Computed values

crystal	case	theory	remark	result
Nb_2 supported on non-terminated Ge(100) with a p(2×2) buckled-dimer structure	lowest-energy geometry found, no chemical reaction with the support	GGA-PBEsol	the same calculation in r2SCAN+rVV10 missed its lab check; may include a change of the surface itself; rests on an intact structure that is metastable against reacting with the surface	energy gain per atom on clustering of isolated adatoms (positive if clustering is favorable) -0.16 eV; dissociation energy for loss of one atom as an isolated adatom -0.32 eV; excess energy per atom relative to the bulk metal 1.35 eV
In_4 cluster on a 1T-HfS2 monolayer	lowest-energy geometry found, no chemical reaction with the support	rev-vdW-DF2	the same calculation in r2SCAN+rVV10 missed its lab check; a larger cell may hold a lower, longer shape	energy gain per atom on clustering of isolated adatoms (positive if clustering is favorable) -0.19 eV; dissociation energy for loss of one atom as an isolated adatom -0.32 eV; E_b = (E_slab + n E_atom − E_cluster/slab)/n 2.15 eV